DFT results

Q: What does B2GP-PLYP-D3(BJ)//ωB97X-D3(BJ) give for the gas-phase dissociative electron attachment e⁻ + MgMeCl → MgMe⁻ + Cl (remark: not checked against measurements)?
A: The thermochemical threshold energy at 0 K is 4.06 eV.

Q: What does CCSD(T)//PBE0-D3(BJ) give for the gas-phase reaction AlMe2Cl(CO) → AlMe2Cl + CO?
A: The bond dissociation enthalpy at 298 K is 28.8 kJ/mol.

Task: estimate the LAK on r2SCAN geometries result for 4H-SiC (space group P6₃mc) in which In replaces 2.08% of the Si atoms (1.0×10²¹ cm⁻³) (periodic array of neutral dopants, site beside 4 C (hexagonal), at the undoped r2SCAN lattice, site symmetry 3m, no spin-orbit coupling) (remark: not checked against measurements; another form is close in energy, and other methods may prefer it).
Answer: shift on doping of the lowest level into which the valence band edge splits (minority spin) -0.330 eV, spectral weight of the lowest level into which the valence band edge splits (minority spin) 24 %, shift on doping of the second-lowest level into which the valence band edge splits (minority spin) 0.153 eV and spectral weight of the second-lowest level into which the valence band edge splits (minority spin) 72 %

Task: estimate the r2SCAN+rVV10 result for polar orthorhombic HfO2 (space group 29) with a cation-site Sn fraction of 6.25% ((001) film at +2% biaxial strain, one quasi-random Hf30Sn2O64 cell).
Answer: mean Bader charge of Sn 2.58 e, mean Bader charge of Hf 2.74 e and mean Bader charge of O -1.36 e

Task: estimate the DFT-LDA result for Be-doped rock-salt MgO (4 Be replacing Mg in 16 formula units) (one quasi-random cell, (111) film clamped to the lattice of VN, space group P1, pseudocubic axes a ≤ b ≤ c, single domain at 0 K and fixed strain) (remark: the same calculation in r2SCAN+rVV10 missed its lab check; for one orientation of the dopants; r2SCAN+rVV10 misses the rise in permittivity seen in real (Be,Mg)O films).
Answer: mean static permittivity 9.84, static permittivity normal to the film 10.4, static permittivity along a 10.0, static permittivity along b 9.43 and static permittivity along c 10.1

Task: estimate the DFT (PBEsol) result for PtLuSi in Pnma, no. 62 (r2SCAN structure, axes b < a < c).
Answer: ballistic conductance per area (across the (111) plane) 0.517 ×10¹⁵ S/m²

Task: estimate the r2SCAN+rVV10 result for ZrO2 (polar orthorhombic Pca2₁) doped with La on 6.25% of the cation sublattice and charge-balanced by vacancies on 1.56% of O sites (stress-free, one quasi-random Zr30La2O63 cell, uniform polarization reversal with oxygen crossing the cation planes, through Pbcm).
Answer: volume per cation site (at the transition state) 33.85 Å³ and calculated band gap (at the transition state) 3.80 eV

Q: What does ωB97X-D3(BJ) give for gaseous Nb(NtBu)(NEt2)3⁻ (doublet, anion of: (tert-butylimido)tris(diethylamido)niobium (TBTDEN))?
A: The shortest Nb-N distance (center to ligand) is 1.808 Å, the longest Nb-N distance (center to ligand) is 2.092 Å, the smallest N-Nb-N angle is 96 degrees and the largest N-Nb-N angle is 119 degrees.

Q: What does DFT-LDA give for tetragonal (P42/nmc) ZrO2 with Y on 3.12% of the cation sites and Nb on 3.12% of the cation sites (stress-free, one quasi-random Zr30YNbO64 cell) (remark: the same calculation in r2SCAN+rVV10 missed its lab check)?
A: The energy relative to the polar Pca21 phase is 5.1 meV per formula unit.

Q: What does r2SCAN+rVV10//rev-vdW-DF2 give for the reaction (MeCp)* → cyclo[C(CH2)CHCHCHCH]* + H* on Ru(0001) (remark: not checked against measurements)?
A: The reaction energy (each species adsorbed separately) is -0.67 eV.

Task: estimate the r2SCAN + defect scattering theory result for LiAl3 in Pm-3m, no. 221 (remark: not checked against measurements).
Answer: residual resistivity per at.% of excess Al (dilute limit, with Al on Li's site as the compensating defect) 1.78 μΩ cm and residual resistivity per at.% of excess Li (dilute limit, with Li on Al's site as the compensating defect) 3.09 μΩ cm

Task: estimate the r2SCAN+rVV10 result for the reaction SiH2Cl2(g) → SiH2Cl* + Cl* (dissociative adsorption) at the two atoms of one dimer (bare Ge and bare Ge) on otherwise Cl-covered Ge(001) with a (2×1) reconstruction (2.56 nm² cell).
Answer: Si-Ge distance at the transition state (a bond that the reaction forms) 2.73 Å, Cl-Ge distance at the transition state (a bond that the reaction forms) 2.31 Å, Si-Cl distance at the transition state (a bond that the reaction breaks) 2.43 Å and lower bound on the transition state's imaginary frequency 164 cm-1

Q: What does RPBE//rev-vdW-DF2 give for the reaction SiCl3N(CH3)2* → N(CH3)2* + SiCl3* on Si-terminated NbSi2(10-12)?
A: The energy of the transition state relative to the gas-phase reactant is 2.00 eV.

Task: estimate the scalar-relativistic CCSD(T) result for a free pair of neutral arsenic and bismuth atoms (lowest electronic state found, classical scattering by the repulsive part of the potential, by centre-of-mass energy) (remark: not checked against measurements).
Answer: momentum-transfer cross section (at 100 eV) 5.14 Å² and momentum-transfer cross section (at 300 eV) 3.33 Å²

Task: estimate the DFT (PBEsol) result for Ca,Mo-codoped polar orthorhombic ZrO2 (Pca2₁) with 3.12% Ca and 3.12% Mo on the cation sites (stress-free, one quasi-random Zr30CaMoO64 cell, single domain, axis 1 the long one and 3 along the polarization as counted from fluorite) (remark: not checked against measurements).
Answer: elastic constant C11 327 GPa, elastic constant C22 356 GPa, elastic constant C33 346 GPa, elastic constant C23 118 GPa, elastic constant C13 99 GPa and elastic constant C12 128 GPa

Task: estimate the r2SCAN meta-GGA result for As on Y's site in cubic Y2O3 in Ia-3 (on the 8a site with 6 O neighbours at a mean 2.28 Å).
Answer: distance from the As atom to its nearest neighbour, O (charge +2) 1.91 Å, displacement of the As atom from the lattice site (charge +2) 0.00 Å, distance from the As atom to its nearest neighbour, O (charge 0) 1.90 Å and displacement of the As atom from the lattice site (charge 0) 0.34 Å

Q: What does r2SCAN+rVV10 give for wurtzite AlN with Zn on 16.7% of the cation sites and Zr on 16.7% of the cation sites (stress-free, one quasi-random Al32Zn8Zr8N48 cell)?
A: The volume per cation site is 22.73 Å³, the c/a ratio is 1.571 and the mean internal parameter u is 0.3875.

Task: estimate the harmonic transition-state theory on r2SCAN+rVV10//rev-vdW-DF2 result for the Al(CH3)2Cl2 + TaCl4 → Ta(CH3)Cl4 + Al(CH3)Cl2 reaction with all species adsorbed on Al-terminated Al3Ta(110) (remark: the same calculation in rev-vdW-DF2 missed its lab check on barriers; the program warned about an electronic state; the saddle is only one stage's, and another may be higher; DFT didn't follow the whole path; further bonds break past the saddle).
Answer: log10 of the forward rate constant in s⁻¹ (200 °C, per site at unit coverages) -14.2, log10 of the forward rate constant in s⁻¹ (300 °C, per site at unit coverages) -9.8 and log10 of the forward rate constant in s⁻¹ (400 °C, per site at unit coverages) -6.7

Q: What does r2SCAN+rVV10 give for the reaction SiH2(g) → SiH2* (addition to dangling bonds; the Si atom bridges the two sites) at the two atoms of one dimer (bare Ge and bare Ge) on otherwise Cl-covered Si(001)-2×1 (2.36 nm² cell)?
A: The length of the new Si-Ge bond in the product (shorter of two) is 2.34 Å and the length of the new Si-Ge bond in the product (longer of two) is 2.34 Å.

Task: estimate the r2SCAN+rVV10 result for the ligand transfer F* + SiHCl(CH3)2 → Cl* + SiHF(CH3)2, which hands Cl to a top Hf atom (originally bonded to 5 F and 3 O) on fluorinated (-111) facet of m-HfO2 carrying 18.3 F per square nanometre (1.31 nm² cell) (remark: not checked against measurements; the starting site has a lower form; the surface is metastable, as it has a lower form).
Answer: adsorption energy before reaction (negative if bound) -0.66 eV and reaction energy (from the separated reactants to the adsorbed products, before desorption) 0.49 eV

Q: What does DFT (PBEsol) give for BiPd in P6_3/mmc, no. 194 (remark: not checked against measurements)?
A: The squared Drude plasma energy (along a) is 52.6 eV² and the squared Drude plasma energy (along c) is 42.6 eV².

Task: estimate the scalar-relativistic r2SCAN result for a free pair of neutral cesium and bismuth atoms (lowest electronic state found, relative to the separate atoms) (remark: not checked against measurements).
Answer: interaction energy (0.9 Å apart) 630.5 eV, interaction energy (1 Å apart) 405.7 eV and interaction energy (1.1 Å apart) 266.8 eV

Q: What does r2SCAN ΔSCF on r2SCAN+rVV10 geometries give for a Si atom (in SiH; bonded to H, and to 3 O of the surface) of the adsorbed product of the step O-H* + (O)2SiHCl* → (O)3SiH* + HCl (earlier: SiHCl3 binds at O-H and loses Cl as HCl, then the grafted group loses Cl as HCl to another O-H) on SiO2 (amorphous, 4.1 surface OH per nm²) (coverage 0.69 per nm²) (remark: not checked against measurements; one small patch, and a learned potential made the glass; the surface is metastable, as it has a lower form; the product may have lower forms)?
A: The core-level Si 2p3/2 binding-energy shift (relative to Si bonded to H and 3 Cl in gaseous SiHCl3) is -0.82 eV, the initial-state part of the Si 2p3/2 shift (relative to Si bonded to H and 3 Cl in gaseous SiHCl3) is -0.58 eV and the final-state (screening) part of the Si 2p3/2 shift (relative to Si bonded to H and 3 Cl in gaseous SiHCl3) is -0.24 eV.

Task: estimate the CCSD(T)//ωB97X-D3(BJ) result for gaseous CoCl(NH2) (name: amidochlorocobalt) (remark: not checked against measurements).
Answer: vertical ionization energy 9.43 eV, vertical electron affinity 1.70 eV, adiabatic electron affinity 1.74 eV and anion vertical detachment energy 1.91 eV

Task: estimate the a collision-limit estimate on ωB97M(2)//PBE0-D3(BJ) result for the gas-phase reaction GaMe3(OMe2) → GaMe3 + Me2O (remark: not checked against measurements).
Answer: log10 of an upper bound on the high-pressure rate constant in s⁻¹ (200 °C) 11.9 and log10 of an upper bound on the high-pressure rate constant in s⁻¹ (300 °C) 12.8

Q: What does PBE0-D3(BJ)//ωB97X-D3(BJ) give for the gas-phase dissociative ionization e⁻ + Hf(NH2)2(NMe2) → Hf(NH2)(NMe2) + NH2⁺ + 2 e⁻ (remark: not checked against measurements)?
A: The thermochemical threshold energy at 0 K is 15.45 eV.

Q: What does RPBE + dilute-defect thermodynamics with r2SCAN vibrations give for a missing Al atom in HfAl3 in I4/mmm, no. 139 (site of multiplicity 2 and symmetry 4/mmm, D022 structure) (remark: the same calculation in r2SCAN missed its lab check on diffusion in compounds)?
A: The log10 of the equilibrium concentration per lattice site at 400 °C (stoichiometric crystal) is -14.5, the log10 of the equilibrium concentration per lattice site at 400 °C (0.2 at.% excess Al) is -17.0 and the log10 of the equilibrium concentration per lattice site at 400 °C (0.2 at.% excess Hf) is -13.1.

Task: estimate the r2SCAN+rVV10 result for the reaction SiH3* + H* → SiH2* + H2(g) (elimination from an adsorbed fragment; the group's H leaves with the other site's H) at two neighbouring atoms of a step's edge (Si-SiH3 and Si-H) on otherwise hydrogen-covered (000-1) face of 4H-SiC with bilayer steps (2.62 nm² cell).
Answer: H-H distance at the transition state (a bond that the reaction forms) 0.77 Å, Si-H distance at the transition state (a bond that the reaction breaks, shorter of two) 2.39 Å, Si-H distance at the transition state (a bond that the reaction breaks, longer of two) 2.73 Å and lower bound on the transition state's imaginary frequency 476 cm-1

Q: What does r2SCAN+rVV10 give for a surface Ga atom (bonded to 3 As, and to O of the adsorbate; 0.5 Å below the adsorbate-free surface's top heavy atom; one of 2 alike) beside intact adsorbed MoO2Cl2 on clean GaAs(110) slab (coverage 0.74 per nm²)?
A: The shortest bond length Ga-As is 2.43 Å, the longest bond length Ga-As is 2.46 Å and the bond length Ga-O (to the adsorbate) is 2.14 Å.

Q: What does r2SCAN meta-GGA give for an In atom (bonded to 5 O and 1 H; to 6 O without the defect; 2.20 Å from the defect) at an O vacancy holding two H (charge +2; as one H on metal and a hydroxyl; the missing O was bonded to 1 In and 2 Ga; nearest metals Ga at 1.7 Å, Ga at 2.2 Å, In at 2.4 Å, In at 3.2 Å and Ga at 3.4 Å) in amorphous In-Ga oxide (In:Ga = 3:1) (remark: not checked against measurements; a learned potential made the glass; includes a lasting rearrangement of the glass; without the cell's charged background, about 0.2 eV higher per unit of positive charge; with the core hole its sign may differ)?
A: The initial-state In 1s binding-energy shift (relative to its element's mean in the defect-free film) is -0.15 eV and the initial-state In 1s binding-energy shift (relative to the same atom without the defect) is 0.38 eV.

Q: What does HSE06 on r2SCAN geometries give for B substituting for In at the P core of the Lomer edge dislocation in indium monophosphide in F-43m, no. 216 (Burgers vector 1/2⟨110⟩, line along ⟨110⟩, glide plane (001), core structure: 5/7 ring, one defect per 16.7 Å of line) (remark: the same calculation in r2SCAN missed its lab check in Si; the crystal between the cell's cores is strongly sheared)?
A: The binding energy to the dislocation (positive if they attract, charge 0) is 1.55 eV.

Task: estimate the r2SCAN meta-GGA result for the Si-terminated fluorite CoSi2(111) / 7 atomic planes of Ta-terminated rock-salt TaN(111) / Si-terminated fluorite CoSi2(111) junction (listed from the bottom up, matched at 9:13:9 surface cells, strained by up to 0.4%, each crystal's close-packed rows turned from the last one's by 14° then 14°, the two leads aligned) (remark: this method missed its lab check; an idealized interface; a lower structure may exist).
Answer: work of adhesion (between the TaN and the upper CoSi2) 3.40 J/m²